Simulation summary

MgZrNb2N4 (Pnnm, No. 58) | r²SCAN | E_form: -1.6 eV/atom